| Crystal | Case | Functional | Remark | C_Q(⁶⁷Zn) [MHz] | Electric field gradient asymmetry parameter |
|---|---|---|---|---|---|
| amorphous InGaZnO4 of low density (5.53 g/cm³) | Zn atom (bonded to 4 O at 1.93 to 2.00 Å), defect-free, quenched sample 5 | r²SCAN | such values missed their lab check; a learned potential made the glass | 20.7 | 0.51 |